Calculated properties

| Formula | Symmetry | Case | Theory | Remark | Result |
|---|---|---|---|---|---|
| gas-phase dissociative electron attachment e⁻ + Zr(CH2SiMe3)Cl3 → Zr(CH2SiMe3)Cl2 + Cl⁻ | - | - | ωB97M-V//ωB97X-D3(BJ) | not checked against measurements | thermochemical threshold Eth(0 K) 1.53 eV |
| reaction TiCpCl3* → Ti(cyclo[CCHCHCHCH])Cl3* + H* on Si-terminated TiSi(210) (axes b < c < a) | - | - | harmonic transition-state theory on RPBE//rev-vdW-DF2 | the barrier may be too low, as DFT didn't follow the whole path | decadic logarithm of the forward rate coefficient in s⁻¹ at 200 °C 1.7; decadic logarithm of the forward rate coefficient in s⁻¹ at 300 °C 3.6; decadic logarithm of the forward rate coefficient in s⁻¹ at 400 °C 5.0; common logarithm of the reaction probability per molecule striking the surface from the gas at 300 °C -12.8 |
| 4H-carborundum | - | Sc incorporated on the Si sublattice, lowest-energy structure taken separately for each charge | DD-r2SCAN | not checked against measurements | defect relaxation volume in charge state -1 at EF = E_VBM 9.9 Å3; defect relaxation volume in charge state -1 at EF = E_CBM 9.4 Å3; slope of defect formation energy vs. (001) biaxial tensile strain, charge state -1, Fermi level at VBM -278 meV/%; rate of change of formation energy with axial tensile strain, stress applied along [100] only, charge -1, electron chemical potential at the valence band maximum -111 meV/% |
| splitting of CHCHC* into co-products CHC* and CH* on the (111) face of nickel | - | - | optB88-vdW//rev-vdW-DF2 | not checked against measurements | surface reaction energy ΔE, each adsorbate in its own cell -0.04 eV |
| amorphous multicomponent oxide with In, Ga and Zn cations in a mole ratio of 1:1:4 | - | In atom (bonded to 6 O; 3.47 Å from the defect) at an O vacancy (charge 0; the missing O was bonded to 1 In, 1 Ga and 1 Zn; nearest metals Ga at 1.4 Å, In at 1.8 Å, Zn at 2.5 Å, In at 3.5 Å and In at 3.5 Å) | DFT-r2SCAN | not checked against measurements; a learned potential made the glass; with the core hole its sign may differ | In 1s binding energy shift in the initial-state approximation, relative to the In mean in the pristine film -0.20 eV; In 1s BE shift (initial state only, same atom, defective minus pristine) -0.10 eV |
| TiN(100) (clean surface) | - | reaction RuCp2 → C10H9Ru* + H* (by C-H scission, with the H going to the surface's N; RuCp2 = bis(cyclopentadienyl)ruthenium) at a full inhibitor layer of butanethiol (bound by BuSH → C4H9S* + ½ H2; 5.6 per nm²), 1.78 nm² slab cell, gas phase at 10 Pa | transition-state theory on r2SCAN+rVV10 | not checked against measurements; from a constrained structure, not a true saddle; the final products' energy is unknown; the inhibitors move aside, over an unknown barrier; the reference layer relaxed to a lower form; with estimated vibrations | log10 of the site-normalized net reaction rate in s⁻¹ at 150 °C, with competing channels neglected -73.0; log10 of the site-normalized net reaction rate in s⁻¹ at 250 °C, with competing channels neglected -59.0; log10 of the site-normalized net reaction rate in s⁻¹ at 350 °C, with competing channels neglected -49.4 |
| monoclinic gallia | - | Y incorporated on the Ga sublattice, neutral defects on octahedrally coordinated Ga sites at 1×10²⁰ cm⁻³, orientation-averaged | r2SCAN + T-matrix and Boltzmann transport | this method missed its lab check; probably a little high, from the phonon mesh | loss of lattice thermal conductivity (LTC) at 300 K 19 %; additional thermal resistivity at 300 K 12 m K/kW |
| rhombohedral CaMo6S8 | R-3 | at the r2SCAN equilibrium geometry | r2SCAN + Boltzmann transport with a constant mean free path | not checked against measurements | three-axis-averaged transverse orbital Δρ/ρ(0) at Bℓ = 100 T nm (ℓ the mean free path) 1.5 %; three-axis-averaged transverse orbital Δρ/ρ(0) at Bℓ = 1000 T nm (ℓ the mean free path) 45 %; longitudinal orbital MR (three-axis average, field × mean free path = 100 T nm) 0.81 %; longitudinal orbital MR (three-axis average, field × mean free path = 1000 T nm) 23 % |
| m-hafnium dioxide | - | Ir in an interstitial position, charge -1, atom: Ir with 4 O at 2.00 to 2.55 Å and 5 Hf at 2.59 to 2.80 Å, part of the defect | r2SCAN ΔSCF | such values missed their lab check, which had only other elements; the frozen core may make Ir's shifts too large | Ir 4f BE shift referenced to the iridium-on-hafnium defect with charge -1 -2.62 eV; initial-state contribution to the Ir 4f core-level shift relative to substitutional Ir on the Hf site in charge state -1 -1.90 eV; final-state component of the Ir 4f CLS (vs. Ir_Hf with q = -1) -0.72 eV |
| gas-phase ion-pair formation e⁻ + GaMe3(OH2) → GaMe2(OH2)⁺ + CH3⁻ + e⁻ | - | - | PBE0-D3(BJ)//ωB97X-D3(BJ) | not checked against measurements | thermochemical threshold Eth(0 K) 8.34 eV |
| cubic boron monophosphide | F-43m | perfect 0° (screw) dislocation, b = 1/2⟨110⟩, line direction ⟨110⟩, lowest-energy core found, periodic dislocation dipole, core separation 16 Å | HSE06 on r2SCAN geometries | not checked against measurements; a split core, whose energy depends on the cell; the lowest core is split in two, so its energy depends on the cell | dislocation line energy (core + elastic) 1.625 eV/Å |
| gaseous WHCl5 | - | name: pentachlorohydridotungsten | r2SCAN-D4//ωB97X-D3(BJ) | not checked against measurements | VIE 10.04 eV; first adiabatic ionization energy (cation relaxes to a rearranged structure) 7.57 eV; vertical EA 3.02 eV; adiabatic electron affinity 3.57 eV; anion vertical detachment energy 3.67 eV |
| non-crystalline SiO2 carrying 4.1 OH per nm² of surface | - | C atom (in C3H9HfNO; bonded to 2 H, N and C) of the adsorbed product of the step (O)2Hf(NEtMe)2* + H2O → (O)2Hf(NEtMe)(OH)* + HNEtMe (earlier: Hf(NEtMe)4 binds at O-H and loses NEtMe as HNEtMe, then the grafted group loses NEtMe as HNEtMe to another O-H), at a coverage of 0.69/nm² | r2SCAN on r2SCAN+rVV10 geometries | one small patch, and a learned potential made the glass; the surface is metastable, as it has a lower form; the product may have lower forms | atoms-in-molecules (AIM) charge on C in the ground state 0.38 e; atoms-in-molecules (AIM) charge on C with the core vacancy present and its charge counted -0.75 e; gain in QTAIM electron population of the adsorbate due to the core hole (exaggerates the charge transfer) 0.10 |
| gas-phase reaction Si(NMe2)3(StBu) → Si(NMe2)3(SH) + Me2C=CH2 | - | - | CCSD(T)//PBE0-D3(BJ) | not checked against measurements | heat of reaction at 298 K (ΔH, negative if exothermic) 66.8 kJ mol⁻¹ |
| wurtzite AlN co-doped with Zn on 4.17% of cation sites and O on 4.17% of anion sites | - | relaxed lattice parameters and positions (zero stress), one Al46Zn2N46O2 SQS, no configurational averaging | r2SCAN+rVV10 | - | static dielectric tensor component ε11 = ε22 at constant strain (3 ∥ c) 7.83; static k value along c at fixed strain 9.19 |
| the reaction MoO2Br2* → MoO2Br* + Br* on Mo/N-terminated β-Mo2N(001) | - | - | harmonic transition-state theory on RPBE//rev-vdW-DF2 | it probably has a faster way to split | decadic logarithm of the forward rate coefficient in s⁻¹ at 200 °C 10.6; decadic logarithm of the forward rate coefficient in s⁻¹ at 300 °C 11.0; decadic logarithm of the forward rate coefficient in s⁻¹ at 400 °C 11.2; log10(k_rev/s⁻¹) at 300 °C, per site at unit coverages 11.3; common logarithm of the reaction probability per molecule striking the surface from the gas at 300 °C 0.0 |
| gaseous Si2Br6 | - | name: hexabromodisilane | PBE0-D3(BJ)//ωB97X-D3(BJ) | not checked against measurements | vertical EA 0.34 eV; adiabatic electron affinity 1.62 eV; anion vertical detachment energy 2.89 eV |
| tetragonal (P42/nmc) HfO2 with Y on 12.5% of the cation sites, Ce on 6.25% of the cation sites and compensating vacancies on 3.12% of the O sites | - | stress-free, one quasi-random Hf26Y4Ce2O62 cell | DFT-PBEsol | the tetragonal cell is distorted, and is tetragonal only on average | min(apc, bpc, cpc) 5.113 Å; intermediate pseudocubic lattice constant 5.114 Å; long-axis lattice parameter of the pseudocubic cell 5.164 Å |
| H-doped Σ7 (321)[-111] symmetric tilt grain boundary of bcc Mo | - | interstitial impurity, 1.08 impurity atoms per nm² | r2SCAN + Landauer transport | this method missed its lab check on pure metals' clean boundaries; may not be converged | ΔγGB (specific resistance change from the clean GB) 0.001 fΩ m²; area-specific resistance 0.767 fΩ m²; mean probability of electron backscattering at the interface 47.8 %; G/A (Landauer) 0.6224 ×10¹⁵ S/m² |
| cyclo[CH2CH2CH2CHCH](a) → cyclo[CH2CH2CHCHCH](a) + H(a) step on a NiSi2(111) slab with Si termination | - | - | r2SCAN+rVV10//rev-vdW-DF2 | not checked against measurements | surface reaction energy ΔE, each adsorbate in its own cell 0.15 eV |
| zinc(II) oxide | - | pair made of Mg incorporated on the Zn sublattice and a Zn vacancy, charge -1, spin 1/2, about Cs symmetry, nucleus: Zn with 4 O at 1.96 to 1.99 Å, 3.56 Å from the atom with the most spin, mean of 2 alike | r2SCAN on HSE06 geometries | - | eQV_zz/h (⁶⁷Zn) 3.11 MHz; site spin magnetisation (Voronoi-cell integration) 0.000 electrons |
| a Si dangling bond (backed by two Si and one O) near the interface of HfO2/nitrided SiO2 on Si(001) | - | 0.4 Å into the Si from interface 1, the upper (001) face of Si against SiO2 | TASK | one site in one model; the same calculation in HSE06 failed its lab check | disproportionation energy U_eff for 2 D^q → D^(q+1) + D^(q−1), q = 0 1.05 eV |
| initially bare W(110), then modified (added O: 4.7 per nm²) | - | recoil ejection of O from the surface, kick along the outward normal to the O atom, which has 3 O-W bonds to the surface and lies 0.01 Å below the highest atom, 0.85 nm² cell at 0 K, one trajectory after a recoil of 7.779 eV | r2SCAN molecular dynamics | - | restoring force on O at 5.76 fs 5.11 eV/Å; restoring force on O at 12.83 fs 5.07 eV/Å; restoring force on O at 22.98 fs 1.98 eV/Å; restoring force on O at 34.59 fs 1.04 eV/Å; restoring force on O at 52.06 fs 0.42 eV/Å |
| monoclinic InAl7N8 | Cm | Si in an interstitial position, ordered phase of the alloy | DD-RSH-CAM | the guest may have taken a host atom's site | shortest Si–N separation, defect charge +4 1.74 Å |
| am-InGaZnO4 | - | O atom (bonded to 3 In, 1 Ga and 1 Zn; to 3 In and 1 Ga without the defect; 3.95 Å from the defect) at interstitial H (charge -1; as H on metal; nearest metals In at 1.9 Å, In at 2.0 Å, Zn at 3.3 Å, Zn at 3.3 Å and Ga at 3.3 Å) | DFT-r2SCAN | such values missed their lab check; a learned potential made the glass; usually not the lowest form at this charge | NQCC C_Q for ¹⁷O -3.27 MHz; EFG asymmetry parameter η 0.14 |
| hydroxylated alpha-Al2O3 (0001) surface with 15.3 bridging OH groups per square nanometre | - | reaction O-H* + SiH(NMe2)3 → O-SiH(NMe2)2* + HNMe2 (first ligand exchange), surface supercell of 1.37 nm² | r2SCAN+rVV10 | - | product-state bond length of the newly formed Si–O bond 1.63 Å |
| MgO | Fm-3m | vacancy of O next to a vacancy of O, charge +1, spin 1/2, about D2h symmetry, nucleus: Mg with 4 O at 2.05 to 2.11 Å, 3.03 Å from the atom with the most spin, mean of 2 alike | PBEsol on HSE06 geometries | - | ²⁵Mg NQCC 3.85 MHz; site spin magnetisation (Voronoi-cell integration) 0.075 electrons |
| cubic elemental silicon | Fd-3m | Hf_Si at the (111) extrinsic stacking fault, net charge 0, measured from its energy on the bulk site | HSE06 on r2SCAN geometries (VASP) | not checked against measurements; a lower structure may be missing | E_site at d = 1.2 Å from the fault center (cubic layer) -0.345 eV; segregation energy in a hexagonally stacked layer 2.0 Å from the fault centre -0.035 eV |
| borophosphosilicate glass (BPSG) with 3 B and 2 P atoms per 14 Si atoms (Si28B6P4O75 cell) | - | reaction B-O + HF → B-F + H-O of one molecule with one B-O bond, at one 1.37 Å bond picked for a low transition state, with the attacked B bonded to 3 O, and the leaving O to 1 B and 1 Si at an angle of 127° to the bond, at the transition state | r2SCAN+rVV10 | the glass is a bond-switching model | partial charge of the attacked boron from Bader analysis 2.44 e; Bader charge on the leaving O atom -1.55 e; Bader charge q of the F from the incoming molecule -0.77 e; atoms-in-molecules (AIM) net charge of the transferred hydrogen 0.68 e |
| single adatom of Co on Cu(100) with one quarter of its top-layer sites taken by Ni | - | - | r2SCAN+rVV10 | the added element's arrangement is assumed | adatom–Cu bond length (shortest) at the lowest-barrier diffusion transition state 2.29 Å; height h at the TS of the most favorable hop, above the top atom of the clean surface 1.78 Å; q_Bader at the saddle point of the easiest hop 0.19 e; size of the adatom's Hirshfeld spin moment at the activated state of the easiest hop 2.16 μB |
| OH-terminated disordered RuO2 layer on Ru(0001) at 3.8 OH/nm², modelling native ruthenium oxide | - | tricarbonyl(trimethylenemethane)ruthenium adsorbed on a full inhibitor layer of (dimethylamino)trimethylsilane (bound by SiMe3(NMe2) + H* → SiC3H9* + C2H7N; 2.5 per nm²), less one molecule per cell,, 1.57 nm² slab cell, gas phase at 10 Pa | transition-state theory on optB88-vdW//r2SCAN+rVV10 | not checked against measurements; its electronic state is in doubt; one patch of a glass that a learned potential made; with estimated vibrations | log10 of the equilibrium site occupancy (fraction of sites) by the intact molecule at 250 °C, neglecting reactions -8.0 |
| pristine Ru(0001) | - | (1,3-cyclohexadiene)(p-cymene)ruthenium adsorbed on a full inhibitor layer of acetic acid (bound by AcOH → C2H3O2* + ½ H2; 7.6 per nm²), supercell area of 1.57 nm² | transition-state theory on optB88-vdW//r2SCAN+rVV10 | not checked against measurements; with estimated vibrations | log10[k_des,mol (s⁻¹)] at 150 °C 11.4; log10[k_des,mol (s⁻¹)] at 250 °C 12.8 |